formula	space group	case	lab value	functional	result
Pt2FeVO6	C2/c	-	-	PBE+U	a 9.830 Å; cell length b 9.644 Å; c-axis lattice parameter 4.877 Å; interaxial angle β in the conventional cell 91.80 °
Ba2ZrTiO6	P4/mmm	ε_[001] = +3%, uniaxial	-	LDA	a 4.034 Å; c-axis lattice parameter 8.308 Å; D_calc 6.261 g/cm^3; avg. NN distance rNN 2.146 Å; smallest first-neighbour distance of titanium 1.846 Å; maximum first-shell Ti–neighbour separation r_max 2.103 Å
CaNi2B2O6	I-42m	-	-	PBE+U	a 8.987 Å; c-axis lattice parameter 6.603 Å
AgCuIn	Cm	(001)-plane biaxial strain: +1%	-	GGA-PBEsol	a 13.57 Å; cell length b 4.512 Å; c-axis lattice parameter 7.867 Å; D_calc 9.621 g/cm^3; avg. NN distance rNN 2.680 Å; smallest first-neighbour distance of copper 2.601 Å
BCT-zinc oxide	-	external pressure of 3 GPa	ZnO (zincite, P63mc) at ambient pressure: density 5.66 g/cm³ (293 K)	GGA-PBEsol	a 5.469 Å; c-axis lattice parameter 3.246 Å; D_calc 5.568 g/cm^3; avg. NN distance rNN 1.927 Å; smallest first-neighbour distance of zinc 1.927 Å; maximum first-shell Zn–neighbour separation r_max 1.999 Å
NiSe2 (nickel diselenide)	Pa-3	-	a = 5.96 Å (pyrite), density 6.7948 g/cm³ (300 K)	GGA-PBEsol	a 5.833 Å; D_calc 7.251 g/cm^3; avg. NN distance rNN 2.416 Å; smallest first-neighbour distance of selenium 2.416 Å; maximum first-shell Se–neighbour separation r_max 2.552 Å
WS3 (tungsten trisulfide)	P-421m	external pressure of 1 GPa	-	PBE+D3(BJ)	a 10.97 Å; c-axis lattice parameter 3.678 Å; D_calc 4.201 g/cm^3; avg. NN distance rNN 2.173 Å; smallest first-neighbour distance of sulfur 2.130 Å; maximum first-shell S–neighbour separation r_max 2.305 Å
Ga4As3Sb	Pmm2	-	-	r²SCAN	a 4.092 Å; cell length b 8.188 Å; c-axis lattice parameter 5.778 Å; D_calc 5.363 g/cm^3; avg. NN distance rNN 2.479 Å